DFT results

| Compound | Space group | Method | Magnetic moment per atom [μ_B/atom] |
|---|---|---|---|
| PtPb3Bi | P42/mnm | r2SCAN+rVV10 | 0.00 |
| Au₄Gd₃Ge₄ | No. 71 | r²SCAN | 0.66 |
| Heusler ScCu2In | Fm-3m | GGA-PBE | 0.00 |
| AlSc₂Ge₂ | No. 71 | r²SCAN | 0.00 |
| Hg3ZnBr4 | C2/m | r2SCAN+D4 | 0.00 |
| HfLuAs₂ | No. 115 | r²SCAN | 0.00 |
| GaTa₄C₃ | No. 194 | r²SCAN | 0.00 |
| InKTe₂ | No. 119 | HSEsol | 0.00 |
| Rb2MgGeTe4 | I-42m | r2SCAN+rVV10 | 0.00 |
| Sc3V2Si4 | P21/c | GGA-PBE | 0.00 |
| ReNb₂ | No. 139 | r²SCAN | 0.00 |
| Mn3Cl8 | C2/m | r2SCAN+rVV10 | 0.00 |
| NiMnO(AsO4) | C2/c | PBE+U | 0.00 |
| Os₂La₇Ca₁₁ | No. 38 | r²SCAN | 0.00 |
| CoCuKSe₂ | No. 119 | r²SCAN | 0.00 |
| BaHgC₂O₆ | No. 14 | r²SCAN | 0.00 |
| CrB₂O₃F₂ | No. 36 | r2SCAN+rVV10 | 0.00 |
| AlPdHf | No. 62 | r²SCAN | 0.00 |
| KOCN (potassium isocyanate) | No. 46 | r²SCAN | 0.00 |
| P₃N₃Br₈ | No. 8 | r2SCAN+D4 | 0.00 |
| LiHfZrN3 | R-3m | r²SCAN | 0.00 |
| VCsF₄ | No. 123 | HSE | 0.00 |
| ZnCuLaAs₂ | No. 8 | r2SCAN+rVV10 | 0.00 |
| PuNbC2 | I41/amd | r²SCAN | 0.00 |
| Fe₃Ta₂Si | No. 194 | r²SCAN | 0.00 |
| Cu3Au-type Ir₃Sc | - | r²SCAN | 0.00 |
| TaN₂H | No. 62 | r2SCAN+D4 | 0.00 |
| KMgCl3 | Pnma | r2SCAN+rVV10 | 0.00 |
| ZrAgCsSe₃ | No. 63 | r²SCAN | 0.00 |
| MoTl₂SiF₆ | No. 225 | r2SCAN+U | 0.00 |
| BeCaSiO₄ | No. 82 | GGA-PBE | 0.00 |
| AuCl (aurous chloride) | No. 141 | r2SCAN+rVV10 | 0.00 |